DFT results

hybrid DFT (HSE06) gives a substitutional P impurity at the Si site adjacent to a Si vacancy in quartz (O$_2$Si) (P3$_2$21) (charge 0, spin 1/2, about C1 symmetry, nucleus: O with 1 O at 1.33 Å, part of the defect and with the most spin) a p-orbital spin population in the atom's PAW sphere of 0.599 electrons.